Calculated properties

With r²SCAN, we obtain for hafnia [Pca2_1] (-3% strain applied along the [010] axis) an E_strain of 10.81 meV atom⁻¹ and a longitudinal stress in uniaxial tension (+) or compression (−) of -9.987 GPa. Calculations on Fr4Na4Te3Se [I4mm] (+3% uniaxial strain along [110], other dimensions held) with PET-MAD-S 1.6 (machine-learned potential) yield an E_strain of 2.728 meV atom⁻¹ and a longitudinal stress in uniaxial tension (+) or compression (−) of 0.745 GPa. With vdW-DF3-opt1, we obtain for zinc-blende ZnS (+2% [001] uniaxial strain, lateral dimensions fixed) an E_strain of 1.658 meV atom⁻¹ and a longitudinal stress in uniaxial tension (+) or compression (−) of 2.067 GPa. Calculations on CsCuSe [Cmcm] (+2.4% [100] uniaxial strain, lateral dimensions fixed) with optPBE-vdW yield an E_strain of 1.227 meV atom⁻¹ and a longitudinal stress in uniaxial tension (+) or compression (−) of 0.485 GPa. With LDA, we obtain for barium orthogermanate [I4/mmm] (+2% strain applied along the [001] axis) an E_strain of 2.460 meV atom⁻¹ and a longitudinal stress in uniaxial tension (+) or compression (−) of 2.914 GPa. Calculations on MgPb3SnS5 [R3m] (-3.6% strain applied along the [0001] axis) with LDA yield an E_strain of 6.090 meV atom⁻¹ and a longitudinal stress in uniaxial tension (+) or compression (−) of -2.305 GPa. Calculations on delafossite ScCuO2 [R-3m] (-0.8% uniaxial strain along [1-100]) with rVV10 yield an E_strain of 0.541 meV atom⁻¹ and a longitudinal stress in uniaxial tension (+) or compression (−) of -1.384 GPa. With PBEsol+D3(BJ), we obtain for Zn4AsPN6 [Cm] (biaxially strained by +1% in the (010) plane) an E_strain of 2.231 meV atom⁻¹ and a direction-averaged in-plane stress σ_ip (positive for tension) of 3.269 GPa. With r²SCAN, we obtain for CGe2Si5 [I-42m] (+0.75% [110]/[001] shear strain) an E_strain of 0.306 meV atom⁻¹ and a shear stress component of 0.739 GPa. Calculations on AgCuCdSiSe4 [I-4] (+3.6% [110] uniaxial strain, lateral dimensions fixed) with SevenNet-0 (machine-learned potential) yield an E_strain of 7.519 meV atom⁻¹ and a longitudinal stress in uniaxial tension (+) or compression (−) of 2.636 GPa. With LDA, we obtain for ScGaN2 [P3m1] (-4.5% uniaxial strain along [1-100], other dimensions held) an E_strain of 22.76 meV atom⁻¹ and a longitudinal stress in uniaxial tension (+) or compression (−) of -13.00 GPa. Calculations on Y2RuNiZn [Imm2] (-2% biaxial strain in the (001) plane) with MACE-MPA-0 (machine-learned potential) yield an E_strain of 6.653 meV atom⁻¹ and a direction-averaged in-plane stress σ_ip (positive for tension) of -2.779 GPa. With PET-OMat-S (machine-learned potential), we obtain for Cd2HgZnSe4 [Cm] (-1.6% biaxial strain in the (001) plane) an E_strain of 2.788 meV atom⁻¹ and a direction-averaged in-plane stress σ_ip (positive for tension) of -0.985 GPa. Calculations on Sc2GaN3 [P-3m1] (+1% (0001) biaxial strain, out-of-plane dimension fixed) with r²SCAN yield an E_strain of 3.489 meV atom⁻¹ and a direction-averaged in-plane stress σ_ip (positive for tension) of 5.385 GPa. With BLYP, we obtain for ScInS2 [R3m] (biaxially strained by -1.2% in the (0001) plane) an E_strain of 2.294 meV atom⁻¹ and a direction-averaged in-plane stress σ_ip (positive for tension) of -1.232 GPa. Calculations on Y2ScInN4 [Cmmm] (biaxially strained by +1.2% in the (001) plane) with PBEsol yield an E_strain of 4.451 meV atom⁻¹ and a direction-averaged in-plane stress σ_ip (positive for tension) of 4.435 GPa. Calculations on CdHg5Te6 [P3m1] (-1.6% uniaxial strain along [0001]) with Stillinger-Weber (force field) yield an E_strain of 1.303 meV atom⁻¹ and a longitudinal stress in uniaxial tension (+) or compression (−) of -0.775 GPa. Calculations on Cd3Hg2SeTe4 [R3m] (-2.4% biaxial strain in the (10-10) plane) with PBEsol yield an E_strain of 7.497 meV atom⁻¹ and a direction-averaged in-plane stress σ_ip (positive for tension) of -1.513 GPa. With PET-OMAD-S+D3(BJ) (machine-learned potential), we obtain for tetragonal PbTiO3 [P4mm] (+3% biaxial strain in the (100) plane, other dimensions held) an E_strain of 16.07 meV atom⁻¹ and a direction-averaged in-plane stress σ_ip (positive for tension) of 6.376 GPa. Calculations on CsRbMg3SiAs4 [P2] (+1.5% [010]/[100] shear strain) with r²SCAN yield an E_strain of 0.538 meV atom⁻¹ and a shear stress component of 0.411 GPa. With LDA, we obtain for InAl3P3As [Pmm2] (biaxially strained by +0.75% in the (001) plane) an E_strain of 0.887 meV atom⁻¹ and a direction-averaged in-plane stress σ_ip (positive for tension) of 0.866 GPa. Calculations on Zn4InGaO7 [P63/mmc] (-1.2% biaxial strain in the (0001) plane) with r²SCAN yield an E_strain of 3.053 meV atom⁻¹ and a direction-averaged in-plane stress σ_ip (positive for tension) of -3.529 GPa. With r2SCAN+D3(BJ), we obtain for SrLu2S2H4 [I4/mmm] (+1% [100] uniaxial strain, lateral dimensions fixed) an E_strain of 0.751 meV atom⁻¹ and a longitudinal stress in uniaxial tension (+) or compression (−) of 1.660 GPa. Calculations on Ga2AlP2As [Imm2] (+2% biaxial strain in the (010) plane) with PBEsol yield an E_strain of 8.460 meV atom⁻¹ and a direction-averaged in-plane stress σ_ip (positive for tension) of 3.257 GPa.